a-InGaZnO4 at a low density of 5.24 g/cm³, O atom (of a hydroxyl; neighbours Zn at 2.11 Å (which has 4 O), In at 2.28 Å (6 O), In at 2.37 Å (6 O); H at 0.975 Å; 0.97 Å from the defect) at interstitial H (charge +1; as a hydroxyl; nearest metals Zn at 2.5 Å, Zn at 2.5 Å, In at 2.8 Å, In at 2.8 Å and Ga at 2.9 Å) by HSE06 on r2SCAN geometries (remark: such values missed their lab check; a learned potential made the glass; includes a lasting rearrangement of the glass) → ¹⁷O NMR quadrupolar coupling parameter C_Q -5.87 MHz, quadrupolar asymmetry 0.41